FeGeMg2Rh4 (P4/mmm, #123), neutral missing Ge atom, 32-atom supercell by GAM → DOS near EF (about ±0.4 eV) 0.451 states/eV per atom, electron spin polarization in an energy window around EF -7.66 %, total magnetic moment per cell 18.37 μB, largest on-site spin moment 3.382 μB
MgNi5AsP (C2/c) by DFT-r2SCAN → DOS near EF (about ±0.4 eV) 0.575 states/eV per atom, formation energy referenced to the Immm phases of MgNi5P2 and MgNi5As2 5.794 meV/atom
ordered PtSe1.5Te0.5 (P2/m, #10), neutral missing Se atom (site 3 of 3), 24-atom supercell by DFT-r2SCAN → DOS near EF (about ±0.4 eV) 0.304 states/eV per atom
CoGePd (P-62m, #189), Fe at the Co position, sublattice concentration 1/9 by DFT-HSE06 (remark: not the ground state; doubtful: the cell isn't fully relaxed) → DOS near EF (about ±0.4 eV) 0.266 states/eV per atom, electron spin polarization in an energy window around EF -7.43 %, total magnetic moment per cell 17.3 μB, largest on-site spin moment 3.352 μB
AlHfPtRh (I-4m2, #119) by BLYP → DOS near EF (about ±0.4 eV) 0.392 states/eV per atom
CoNbGe2 (P4/nmm), neutral Ge-on-Co antisite, 32-atom cell by DFT-r2SCAN → DOS near EF (about ±0.4 eV) 0.534 states/eV per atom, electron spin polarization in an energy window around EF -27.65 %, total magnetic moment per cell 7.547 μB, largest on-site spin moment 1.255 μB
Sc2Zn3Ge (Fmmm) by vdW-DF-C09 → DOS near EF (about ±0.4 eV) 0.544 states/eV per atom
GaLa2Pt3Si4 (C222, #21), Lu at the La position, sublattice concentration 1/6 by DFT-r2SCAN → DOS near EF (about ±0.4 eV) 0.304 states/eV per atom
Ru3RhPt (P3m1), Ga substituting for Pt (next to 6 Pt, 3 Rh and 3 Ru), 16.7% Ga by TM → DOS near EF (about ±0.4 eV) 1.041 states/eV per atom
Fe3Co3Pd (I4mm) by DFT-PBEsol → DOS near EF (about ±0.4 eV) 0.907 states/eV per atom, electron spin polarization in an energy window around EF -49.92 %, largest on-site spin moment 2.794 μB
Pt2ScSi2 (P4/nmm, #129) by DFT-r2SCAN → DOS near EF (about ±0.4 eV) 0.443 states/eV per atom
Co3Si (P63/mmc) by DFT (LDA) → DOS near EF (about ±0.4 eV) 1.404 states/eV per atom
Ag6As2Sr (P4/mmm, #123) by DFT-HSE06 → DOS near EF (about ±0.4 eV) 0.254 states/eV per atom
Co2Si2Zr (I4/mmm, #139), In at the Si position, sublattice concentration 1/10 by OFR2 → DOS near EF (about ±0.4 eV) 0.592 states/eV per atom
Mn3RuS6 (R-3, #148) by WC (remark: not the ground state; doubtful: the result may owe much to the strain of another method's geometry) → DOS near EF (about ±0.4 eV) 0.660 states/eV per atom, electron spin polarization in an energy window around EF 20.20 %, largest on-site spin moment 3.628 μB
CaMg6Y (P4/mmm, #123), neutral Y on the Mg site (site 2 of 2), 32-atom supercell by r2SCAN-L → DOS near EF (about ±0.4 eV) 0.752 states/eV per atom